Computed values

| crystal | symmetry | case | experiment | theory | result |
|---|---|---|---|---|---|
| Au4TeSe5 | I4/m, tetragonal | same cell size and shape as Ag4TeSe5 | - | BEEF-vdW | reflectance at 589 nm 67.81 %; refractive index at 589 nm 2.561; extinction coefficient at 589 nm 4.375; refractive index at 193 nm 0.905; extinction coefficient at 193 nm 1.136 |
| MnNbZn4 | F-43m | on the lattice of TiNbZn4 | - | TASK | net moment 0.07 μB/atom |
| GaAl4AsSb4 | Imm2 | at 1 GPa | - | HSE06 | calculated smallest direct gap 1.367 eV |
| CdZn3O4 | Cm | - | - | r²SCAN | mean distance from the Cd site to its 4 nearest neighbours 2.166 Å |
| MgK2SiSe4 | I-42m, tetragonal | - | - | r²SCAN | lowest optical phonon at the zone centre (negative if imaginary) 47.28 cm⁻¹ |
| Ta2WO8 | P1, triclinic | same cell size and shape as V2WO8 | - | r²SCAN | onset of strong absorption (10 per μm) 3.490 eV; reflectance at 589 nm 17.12 %; refractive index at 589 nm 2.411; extinction coefficient at 589 nm 0.036; refractive index at 193 nm 2.025; extinction coefficient at 193 nm 1.309 |
| Sr2FeIr4Ge3 | P-4m2, tetragonal | under uniaxial strain of +0.75% in the [110] direction | - | PET-OMat-S (machine-learned potential) | energy relative to the unstrained cell 0.407 meV/atom; uniaxial stress, positive in tension 0.909 GPa |
| Pt3Zn4 | R-3m | - | - | SevenNet-l3i5 (machine-learned potential) | elastic constant C44 22.68 GPa; Poisson's ratio (Hill average) 0.427; longitudinal speed of sound in a polycrystal 3.712 km/s; transverse speed of sound in a polycrystal 1.324 km/s; elastic Debye temperature 177.4 K |
| BaCa4Te3Se2 | Cm, monoclinic | ε_biax = +2.4% in the (010) plane | - | HSE06 | volume 33.1 Å³/atom |
| BaLi2GeS4 | I-42m, tetragonal | - | band gap = 3.66 eV (tetragonal) | HSE06 | calculated band gap 3.16 eV |
| YCuO3 | R-3c | +1.6% biaxial strain in the (0001) plane | - | MS-PBEl | density of states within about 0.2 eV of the Fermi level 0.243 states/eV per atom |
| Ti2Ge3 | C2/m, monoclinic | - | - | r²SCAN | density 6.438 g/cm³; mean distance to the nearest neighbour 2.613 Å; lattice constant a 9.308 Å; lattice constant b 3.696 Å; lattice constant c 6.226 Å; β of the conventional cell 130.9 ° |
| RhAu | I4_1/amd, tetragonal | - | - | r²SCAN | density 15.81 g/cm³; mean distance to the nearest neighbour 2.800 Å; lattice constant a 3.959 Å; lattice constant c 8.034 Å; mean distance from the Au site to its 12 nearest neighbours 2.813 Å |
| Lu2Pt3Pd3 | Pmmm, orthorhombic | - | - | PBEsol | reflectance at 589 nm 51.65 %; refractive index at 589 nm 5.052; extinction coefficient at 589 nm 2.274; extinction coefficient at 193 nm 2.005 |
| Sc3IrCuNiAl3 | P-62m, hexagonal | same cell size and shape as Y3IrCuNiAl3 | - | r²SCAN | density of states within about 0.4 eV of the Fermi level 0.778 states/eV per atom |
| Ti2Al3Co3 | R-3m | - | - | PBEsol | energy of formation -0.36 eV/atom |